Simulation summary

formula & system & method & remark & result \\
\hline
gas-phase reaction Si(NHMe)(OMe)3 → Si(OMe)3 + NHMe & - & ωB97M-V//PBE0-D3(BJ) & not checked against measurements & BDE at 298 K 460.0 kJ/mol; Gibbs free energy change of the reaction at 298 K and 1 bar 406 kJ/mol; Gibbs free energy change of the reaction at 500 K and 1 bar 369 kJ/mol; Gibbs free energy change of the reaction at 700 K and 1 bar 332 kJ/mol \\
gas-phase reaction AlCl2(dmp) → AlCl2 + dmp & dmp: 3-dimethylaminopropyl & ωB97M-V//PBE0-D3(BJ) & not checked against measurements & BDE at 298 K 476.2 kJ/mol; Gibbs free energy change of the reaction at 298 K and 1 bar 410 kJ/mol; Gibbs free energy change of the reaction at 500 K and 1 bar 365 kJ/mol; Gibbs free energy change of the reaction at 700 K and 1 bar 321 kJ/mol \\
gas-phase reaction ReH(CO)5 → Re(CO)5 + H & - & r²SCAN-D4//PBE0-D3(BJ) & not checked against measurements & BDE at 298 K 295.2 kJ/mol \\
gas-phase reaction PbCl4 → PbCl3 + Cl & - & ωB97M(2)//PBE0-D3(BJ) & - & BDE at 298 K 256.4 kJ/mol \\
gas-phase reaction Ta(NtBu)H3 → Ta(NtBu)H2 + H & - & r²SCAN-D4//PBE0-D3(BJ) & not checked against measurements & BDE at 298 K 327.1 kJ/mol \\
the gas-phase reaction SiCl2(CO) → SiCl2 + CO & - & CCSD(T)//PBE0-D3(BJ) & not checked against measurements & BDE at 298 K -9.8 kJ/mol \\
gas-phase reaction SiCl3(NH2) → SiCl3 + NH2 & - & ωB97M-V//PBE0-D3(BJ) & not checked against measurements & BDE at 298 K 464.3 kJ/mol; Gibbs free energy change of the reaction at 298 K and 1 bar 418 kJ/mol; Gibbs free energy change of the reaction at 500 K and 1 bar 386 kJ/mol; Gibbs free energy change of the reaction at 700 K and 1 bar 355 kJ/mol \\
gas-phase reaction HfF4(NHMe2) → HfF4 + HNMe2 & - & PBE0-D3(BJ) & not checked against measurements & BDE at 298 K 108.5 kJ/mol; reaction entropy ΔS$_r$ (298 K, 1 bar) 154 J/(mol K) \\
gas-phase reaction MgCp2(NHMe2) → MgCp2 + HNMe2 & - & ωB97M-V//PBE0-D3(BJ) & not checked against measurements & BDE at 298 K 51.0 kJ/mol; Gibbs free energy change of the reaction at 298 K and 1 bar 6 kJ/mol; Gibbs free energy change of the reaction at 500 K and 1 bar -27 kJ/mol; Gibbs free energy change of the reaction at 700 K and 1 bar -59 kJ/mol \\
gas-phase reaction Ta(SiH3)Cl4 → Ta(SiH3)Cl3 + Cl & - & r²SCAN-D4//PBE0-D3(BJ) & - & BDE at 298 K 385.1 kJ/mol \\
gas-phase reaction HfCl3(OH) → HfCl2(OH) + Cl & - & ωB97M-V//PBE0-D3(BJ) & not checked against measurements & BDE at 298 K 508.5 kJ/mol; Gibbs free energy change of the reaction at 298 K and 1 bar 467 kJ/mol; Gibbs free energy change of the reaction at 500 K and 1 bar 439 kJ/mol; Gibbs free energy change of the reaction at 700 K and 1 bar 411 kJ/mol \\
gas-phase reaction AsH2(OtBu) → AsH2 + OtBu & - & ωB97M(2)//PBE0-D3(BJ) & not checked against measurements & BDE at 298 K 281.9 kJ/mol \\